compound	system	theory	remark	result
amorphous In-Ga-Zn oxide (In:Ga:Zn = 5:1:3)	In atom (bonded to 5 O; 3.78 Å from the defect) at an O vacancy holding one H (charge +1; as H on metal; the missing O was bonded to 3 In and 1 Zn; nearest metals Zn at 1.6 Å, In at 2.1 Å, In at 2.6 Å, Zn at 3.0 Å and In at 3.0 Å)	DFT (r2SCAN)	not checked against measurements; a learned potential made the glass; without the cell's charged background, about 0.2 eV higher per unit of positive charge; with the core hole its sign may differ	initial-state In 1s binding-energy shift (relative to its element's mean in the defect-free film) 0.16 eV; initial-state In 1s binding-energy shift (relative to the same atom without the defect) 0.53 eV
zinc blende AlP	interstitial As atom (As$_\text{i}$)	DFT (r2SCAN)	the guest may have taken a host atom's site	distance from the As atom to its nearest neighbour, P (charge +3) 2.35 Å
amorphous Al$_{2}$O$_{3}$ bearing 7.2 fluorine atoms per square nanometer	surface Al atom (bonded to 2 F and 2 O, and to C of the adsorbate; 1.0 Å below the adsorbate-free surface's top heavy atom) beside intact adsorbed InMe3, coverage 0.90 × 10¹⁴ cm⁻²	r2SCAN on r2SCAN+rVV10 geometries	one small patch, and a learned potential made the glass; the surface is metastable, as it has a lower form; at best metastable, as a reacted form is lower; a bond of the surface opens	Bader charge of Al (ground state) 2.48 e; Bader charge of Al (with the core hole, counting its charge) 2.85 e
reaction Hf(Cp)* → Hf(cyclo[CCHCHCHCH])* + H* on Si-terminated HfSi(210) (axes b < c < a)	-	harmonic transition-state theory on optB88-vdW//rev-vdW-DF2	the same calculation in rev-vdW-DF2 missed its lab check on barriers	log10 of the forward rate constant in s⁻¹ (200 °C) 3.3; log10 of the forward rate constant in s⁻¹ (300 °C) 4.9; log10 of the forward rate constant in s⁻¹ (400 °C) 6.0; log10 of the backward rate constant in s⁻¹ (300 °C, per site at unit coverages) 8.1
a-InGaO (In:Ga = 2:1)	O atom (neighbours Ga at 1.81 Å (which has 4 O), In at 2.13 Å (5 O), In at 2.15 Å (7 O); 2.25 Å from the defect) at an O vacancy (charge +2; the missing O was bonded to 2 In and 2 Ga; nearest metals Ga at 2.2 Å, In at 2.6 Å, In at 2.7 Å, Ga at 2.7 Å and Ga at 3.4 Å)	HSE06 on r2SCAN geometries	such values missed their lab check; a learned potential made the glass	quadrupole coupling C_Q of ¹⁷O 5.71 MHz; field-gradient asymmetry η 0.37
a-InGaZnO$_{4}$ (cooling rate 3 K/ps)	O atom (neighbours Zn at 1.99 Å (which has 5 O), Zn at 2.03 Å (5 O), Zn at 2.06 Å (4 O), In at 2.19 Å (4 O); 3.07 Å from the defect) at an O vacancy holding one H (charge 0; as H on metal; the missing O was bonded to 1 In, 1 Ga and 1 Zn; nearest metals Ga at 2.0 Å, In at 2.0 Å, Zn at 2.1 Å, Zn at 2.8 Å and Ga at 3.0 Å)	DFT (r2SCAN)	a learned potential made the glass; it may ionize in a larger cell; this form is never the stable one in HSE06	net s spin on the atom (in its PAW sphere) 0.008 electrons; net p spin on the atom (in its PAW sphere) 0.047 electrons
S-decorated O vacancy near the interface of amorphous Al$_{2}$O$_{3}$ on amorphous InGaZnO$_{4}$	2.4 Å into the a-InGaZnO$_{4}$ from interface 1	DFT (r2SCAN)	one site in one model; a metastable level in HSE06; the glass itself may hold the carrier; the same calculation in HSE06 missed its lab check	transition level above valence band of amorphous InGaZnO4 (+1/0) 0.11 eV
Cu native-oxide surrogate, Cu$_{2}$O(100) with 5.6 bridging OH per square nanometer	reaction C5H7O2* + H* → Hacac at a full inhibitor layer of acetylacetone (enol) (bound by Hacac + OH* → C5H7O2* + H2O; 2.8 per nm²), cell footprint 1.43 nm²	transition-state theory on rev-vdW-DF2//r2SCAN+rVV10	r2SCAN+rVV10 missed its lab check on layers' densities and losses; the saddle may be that of another motion	Arrhenius activation energy of the forward reaction (250 °C) 1.80 eV; log10 of the rate constant of the forward reaction in s⁻¹ (250 °C) -4.2; log10 of the reverse rate constant in s⁻¹ (250 °C) 12.1
low-cristobalite SiO$_{2}$ (101) facet terminated by single silanols at 4.9/nm²	surface O atom (bonded to Si, and to Al of the adsorbate; 0.3 Å below the adsorbate-free surface's top heavy atom) beside the adsorbed product of the step O-H* + AlEt3 → O-AlEt2* + C2H6, coverage 0.61 × 10¹⁴ cm⁻²	r2SCAN+rVV10	the product may have lower forms	bond length O-Si 1.59 Å; bond length O-Al (to the adsorbate) 1.75 Å
cyclic surface species cyclo[CH$_{2}$CH$_{2}$CH$_{2}$CH$_{2}$CH] on the mixed nickel/silicon-terminated NiSi(111) face	-	r2SCAN+rVV10//rev-vdW-DF2	the same calculation in rev-vdW-DF2 missed its lab check	formation energy (against CH4(g) and H2(g)) 3.07 eV
bare Ru(0001) surface	F atom (bonded to C; F-C 1.35 Å; one of 2 alike) of intact adsorbed hexafluorobutadiene, coverage 0.99 × 10¹⁴ cm⁻²	r2SCAN+rVV10	-	height above the adsorbate-free surface's top heavy atom 2.7 Å
adsorbed HCO on W(110)	-	rev-vdW-DF2	-	shortest bond from adsorbate C to surface W 2.13 Å; shortest bond from adsorbate O to surface W 2.05 Å; C-H bond length within the adsorbate 1.10 Å; C-O bond length within the adsorbate 1.47 Å